{"formula": "face-centered cubic metallic rhodium", "case": "substitutional vanadium impurity, with 3.7% vanadium", "xc": "DFT-PBEsol", "density of states within about 0.4 eV of the Fermi energy [states/eV per atom]": 1.224}
{"formula": "Ti6MoCo5", "sg": "C2/m", "case": "Ir atom occupying a Co lattice site (IrCo) (site 2 of 3), substituted fraction x = 1/15", "xc": "MS1", "remark": "doubtful: the cells may be in different spin or electronic states, so their differences needn't come from the stated change", "density of states within about 0.4 eV of the Fermi energy [states/eV per atom]": 0.552, "M_tot per cell [μ_B]": 9.476}
{"formula": "YNi2Zn3", "sg": "P6/mmm", "case": "neutral Zn-on-Y antisite defect (ZnY), periodic cell with 36 atoms", "xc": "r2SCAN+rVV10", "density of states within about 0.4 eV of the Fermi energy [states/eV per atom]": 0.577}
{"formula": "La2InGe2", "sg": "P4/mbm", "case": "Zr atom occupying a La lattice site (ZrLa), with 25% zirconium", "xc": "HLE17", "density of states within about 0.4 eV of the Fermi energy [states/eV per atom]": 1.272}
{"formula": "Ti2MoAlC2", "sg": "P63mc", "case": "Ga atom occupying an Al lattice site (GaAl), substituted fraction x = 1/8", "xc": "HSE12", "density of states within about 0.4 eV of the Fermi energy [states/eV per atom]": 0.232}
{"formula": "NiCu3", "sg": "R-3m", "xc": "r2SCAN+rVV10", "density of states within about 0.4 eV of the Fermi energy [states/eV per atom]": 0.644}
{"formula": "La2RuN3", "sg": "Immm", "xc": "DFT (r2SCAN)", "density of states within about 0.4 eV of the Fermi energy [states/eV per atom]": 0.649}
{"formula": "Y2Au3AgGa4", "sg": "P-4m2", "case": "neutral Au vacancy (VAu) (5-fold site), periodic cell with 30 atoms", "xc": "HISS", "density of states within about 0.4 eV of the Fermi energy [states/eV per atom]": 0.385}
{"formula": "MoCuAl2", "sg": "Cmmm", "case": "neutral N interstitial (N_i), periodic cell with 32 atoms", "xc": "DFT (r2SCAN)", "density of states within about 0.4 eV of the Fermi energy [states/eV per atom]": 0.348}
{"formula": "NbNi2", "sg": "P63/mmc", "xc": "rev-vdW-DF2", "density of states within about 0.4 eV of the Fermi energy [states/eV per atom]": 1.369}
{"formula": "MgIrCoAl", "sg": "F-43m", "xc": "DFT (r2SCAN)", "density of states within about 0.4 eV of the Fermi energy [states/eV per atom]": 0.485}
{"formula": "Ba2Sn2Sb3", "sg": "P-1", "xc": "DFT (r2SCAN)", "remark": "doubtful: it relaxed to a cell whose proportions differ from the given one's by over 8%", "density of states within about 0.4 eV of the Fermi energy [states/eV per atom]": 0.216}
{"formula": "Cu2SiSe3", "sg": "Imm2", "case": "Sb atom occupying a Se lattice site (SbSe) (next to 3 Cu and 1 Si), substituted fraction x = 1/15", "xc": "hybrid DFT (HSE06)", "density of states within about 0.4 eV of the Fermi energy [states/eV per atom]": 0.105}
{"formula": "CoPtCu5", "sg": "Cm", "xc": "DFT (LDA)", "density of states within about 0.4 eV of the Fermi energy [states/eV per atom]": 0.559, "near-E_F spin polarization [%]": -37.42, "largest atomic spin magnetic moment [μ_B]": 1.438}
{"formula": "Ba5Rh2Au", "sg": "Fmmm", "xc": "hybrid DFT (HSE06)", "density of states within about 0.4 eV of the Fermi energy [states/eV per atom]": 0.538}
{"formula": "alpha-tungsten", "case": "substitutional Y impurity (YW), substituted fraction x = 1/32", "xc": "v2-sregTM", "density of states within about 0.4 eV of the Fermi energy [states/eV per atom]": 0.425}
{"formula": "Rb2NaNbOF5", "sg": "I4mm", "case": "neutral F vacancy (4-fold site), 30-atom cell", "xc": "DFT-PBEsol", "remark": "doubtful: the average over energy may be far from the value at the Fermi level itself, and can even change the other way", "density of states within about 0.4 eV of the Fermi energy [states/eV per atom]": 0.355}
{"formula": "MgV4GaC2", "sg": "P-6m2", "case": "neutral Ga-on-Mg antisite defect (Ga_Mg), periodic cell with 32 atoms", "xc": "DFT (LDA)", "density of states within about 0.4 eV of the Fermi energy [states/eV per atom]": 0.592}
{"formula": "Zr5Al3N", "sg": "P63/mcm", "xc": "r2SCAN-L", "density of states within about 0.4 eV of the Fermi energy [states/eV per atom]": 0.703}
{"formula": "TaW3SSe7", "sg": "P3m1", "case": "neutral Ta-on-W antisite defect (TaW) (site 1 of 3), periodic cell with 36 atoms", "xc": "rVV10", "density of states within about 0.4 eV of the Fermi energy [states/eV per atom]": 0.317}
{"formula": "BaFeCoP2", "sg": "I-4m2", "case": "neutral Co-on-Fe antisite defect (CoFe), periodic cell with 25 atoms", "xc": "DFT (r2SCAN)", "density of states within about 0.4 eV of the Fermi energy [states/eV per atom]": 0.550}
{"formula": "L12 Fe3Ga", "case": "Pt atom occupying a Fe lattice site (PtFe), with 16.7% platinum", "xc": "DFT (r2SCAN)", "density of states within about 0.4 eV of the Fermi energy [states/eV per atom]": 0.519, "near-E_F spin polarization [%]": -44.75, "M_tot per cell [μ_B]": 12.81, "largest atomic spin magnetic moment [μ_B]": 2.771}
{"formula": "CaZn", "sg": "R-3m", "xc": "HSE03", "density of states within about 0.4 eV of the Fermi energy [states/eV per atom]": 0.646}
{"formula": "Bi3Te4", "sg": "Cmmm", "xc": "DFT (r2SCAN)", "density of states within about 0.4 eV of the Fermi energy [states/eV per atom]": 0.381}